DFT results

amorphous HfO2 on amorphous InGaZn4O7, Hf atom (bonded to 7 O at 2.04 to 2.63 Å; 3.1 Å into the amorphous HfO2 from the interface) in a stack by HSE06 ΔSCF (remark: atoms' shifts narrowly missed their lab check; one small model of the interface; the frozen core made Hf's shifts 21% too large in test molecules) -> core-level Hf 4f binding-energy shift (relative to the mean line inside the amorphous HfO2) -0.13 eV
zinc oxide, Pt-on-Zn substitution (Pt_Zn), charge +1, spin 1/2, about Cs symmetry, nucleus: O with 4 Zn at 1.97 to 1.98 Å, 5.2 Å from the atom with the most spin, mean of 2 alike by r2SCAN on HSE06 geometries -> quadrupole coupling eQVzz/h of ¹⁷O 0.16 MHz, net spin on the atom (in its Voronoi cell) 0.009 electrons
a-InGaZnO₄, O atom (neighbours Ga at 1.83 Å (which has 4 O), Zn at 1.98 Å (5 O), In at 2.04 Å (5 O)), defect-free, melt-quenched sample 3, broadened by 1 eV, energy scale aligned to the experimental peak of ZnO by r2SCAN with a full core hole (remark: such values missed their lab check; a learned potential made the glass) -> onset of the O K-edge absorption (where the cross-section reaches 0.25 Mb) 531.66 eV, centroid of the O K-edge absorption (over 528 to 548 eV) 538.50 eV, peak energy of the O K-edge absorption (1st of 4 peaks) 533.7 eV, peak energy of the O K-edge absorption (2nd of 4 peaks) 535.2 eV, peak energy of the O K-edge absorption (3rd of 4 peaks) 538.1 eV, peak energy of the O K-edge absorption (4th of 4 peaks) 544.2 eV
AuMe3(PMe3) adsorbed on α-cristobalite SiO2(101) with 4.9 single silanols per nm², non-dissociative adsorption, θ = 0.61 nm⁻² by rev-vdW-DF2//r2SCAN+rVV10 (remark: the same calculation in r2SCAN+rVV10 missed its lab check) -> adsorption energy (negative if bound) -0.82 eV
monoclinic scandium aluminum nitride ScAl₇N₈ (space group Cm), Re-on-Sc substitution (Re_Sc), ordered alloy by r2SCAN with HSE06 band edges (remark: spin-orbit coupling matters here, and is left out; less sure for a partly filled d or f shell; an unsure finite-size correction; the host's gap may be too narrow) -> transition level above valence band (+3/+2) 0.99 eV, transition level below conduction band (+3/+2) 4.35 eV
gas-phase reaction HfCp2Cl2 + Si(OH)2(OSiH3)2 → Hf(OSi(OH)(OSiH3)2)Cp2Cl + HCl, second reactant: a molecular model of a geminal silanol; surface modeled: silica by ωB97M-V//ωB97X-D3(BJ) (remark: not checked against measurements) -> reaction enthalpy at 298 K -6.4 kJ/mol, Gibbs energy of reaction at 100 °C and 1 bar 16.9 kJ/mol, Gibbs energy of reaction at 200 °C and 1 bar 23.9 kJ/mol, Gibbs energy of reaction at 300 °C and 1 bar 31.0 kJ/mol, Gibbs energy of reaction at 400 °C and 1 bar 38.1 kJ/mol
single W adatom on W(110), with half a layer of O in threefold hollows (2×1), reacted surface configurations included by r2SCAN+rVV10 (remark: this method missed its lab check; it reacts with the surface, and a lower structure may well be missing) -> binding energy against the free atom (positive if bound) 5.82 eV
Ni₂Lu Laves phase (space group Fd-3m), r2SCAN-relaxed structure by LAK + Boltzmann transport with a constant mean free path (remark: not checked against measurements) -> transverse orbital magnetoresistance Δρ/ρ (averaged over three axes, with field times mean free path at 100 T nm) 1.4 %, transverse orbital magnetoresistance Δρ/ρ (averaged over three axes, with field times mean free path at 1000 T nm) 54 %, longitudinal orbital magnetoresistance Δρ/ρ (averaged over three axes, with field times mean free path at 100 T nm) 0.78 %, longitudinal orbital magnetoresistance Δρ/ρ (averaged over three axes, with field times mean free path at 1000 T nm) 20 %